DFT results

Task: estimate the DFT-PBEsol result for Pt in an interstitial position ($\mathrm{Pt_{i}}$) in 3C-silicon carbide (at the global minimum of its migration energy profile) (remark: not checked against measurements).
Answer: lowest principal value of the elastic dipole (positive if it expands the crystal) (charge 0) 19.4 eV, middle principal value of the elastic dipole (positive if it expands the crystal) (charge 0) 25.5 eV and highest principal value of the elastic dipole (positive if it expands the crystal) (charge 0) 41.5 eV

Task: estimate the DFT-HSE06 result for the Ti–O complex ($\mathrm{Ti_{In}}$–$\mathrm{O_{i}}$) in bixbyite indium oxide (space group Ia$\bar{3}$, no. 206) (ground-state configuration in each charge state) (remark: the supercell may bias an open shell's anisotropy; not checked against measurements).
Answer: lowest principal value of the elastic dipole (positive if it expands the crystal) (charge +2, Fermi level at the valence band top) 1.2 eV, middle principal value of the elastic dipole (positive if it expands the crystal) (charge +2, Fermi level at the valence band top) 2.7 eV and highest principal value of the elastic dipole (positive if it expands the crystal) (charge +2, Fermi level at the valence band top) 6.8 eV

Q: What does DFT-r2SCAN give for Zn on Ti's site in anatase TiO2 (space group I41/amd) (in its lowest form at each charge) (remark: not checked against measurements)?
A: The lowest principal value of the elastic dipole (positive if it expands the crystal) (charge -2, Fermi level at the valence band top) is 2.4 eV, the middle principal value of the elastic dipole (positive if it expands the crystal) (charge -2, Fermi level at the valence band top) is 8.4 eV and the highest principal value of the elastic dipole (positive if it expands the crystal) (charge -2, Fermi level at the valence band top) is 8.4 eV.

Q: What does DFT-r2SCAN give for Ni in an interstitial position ($\mathrm{Ni_{i}}$) in gallium nitride (at the global minimum of its migration energy profile) (remark: a rival form or path lies close; the supercell may bias an open shell's anisotropy; not checked against measurements)?
A: The lowest principal value of the elastic dipole (positive if it expands the crystal) (charge +2, Fermi level at the valence band top) is 6.3 eV, the middle principal value of the elastic dipole (positive if it expands the crystal) (charge +2, Fermi level at the valence band top) is 16.1 eV and the highest principal value of the elastic dipole (positive if it expands the crystal) (charge +2, Fermi level at the valence band top) is 16.1 eV.